Calculated properties

formula	symmetry	method	result
monoclinic KFeTc2O8	C2/m, no. 12	r2SCAN+U	imaginary part of the interband dielectric function at 0.5 eV 11; imaginary part of the interband dielectric function at 0.75 eV 0.66; imaginary part of the interband dielectric function at 1 eV 1.2; imaginary part of the interband dielectric function at 1.25 eV 4.3; imaginary part of the interband dielectric function at 1.5 eV 1.3; imaginary part of the interband dielectric function at 2 eV 0.45
Co2FeSi	P4/mmm	DFT (r2SCAN)	imaginary part of the interband dielectric function at 3 eV 16; imaginary part of the interband dielectric function at 5 eV 7.3
tetragonal WCrSi2	P4mm, no. 99	DFT (r2SCAN)	imaginary part of the interband dielectric function at 3 eV 16; imaginary part of the interband dielectric function at 5 eV 19
tetragonal Ca2HfIr4Ge3	P-4m2, no. 115	DFT (r2SCAN)	imaginary part of the interband dielectric function at 3 eV 13; imaginary part of the interband dielectric function at 5 eV 7.4
orthorhombic SrCuIn4	Cmcm, no. 63	DFT (r2SCAN)	imaginary part of the interband dielectric function at 0.5 eV 112; imaginary part of the interband dielectric function at 0.75 eV 70; imaginary part of the interband dielectric function at 1 eV 53; imaginary part of the interband dielectric function at 1.25 eV 48; imaginary part of the interband dielectric function at 1.5 eV 41; imaginary part of the interband dielectric function at 2 eV 21
rhombohedral CaPd2Pt	R-3m, no. 166	DFT (r2SCAN)	imaginary part of the interband dielectric function at 0.5 eV 64; imaginary part of the interband dielectric function at 0.75 eV 56; imaginary part of the interband dielectric function at 1 eV 55; imaginary part of the interband dielectric function at 1.25 eV 36; imaginary part of the interband dielectric function at 1.5 eV 26; imaginary part of the interband dielectric function at 2 eV 19
cubic Zr4CN3	Pm-3m, no. 221	DFT (r2SCAN)	imaginary part of the interband dielectric function at 0.5 eV 74; imaginary part of the interband dielectric function at 0.75 eV 15; imaginary part of the interband dielectric function at 1 eV 5.2; imaginary part of the interband dielectric function at 1.25 eV 3.0; imaginary part of the interband dielectric function at 1.5 eV 2.8; imaginary part of the interband dielectric function at 2 eV 1.7
face-centered cubic Pb	-	DFT (r2SCAN)	imaginary part of the interband dielectric function at 3 eV 14; imaginary part of the interband dielectric function at 5 eV 1.7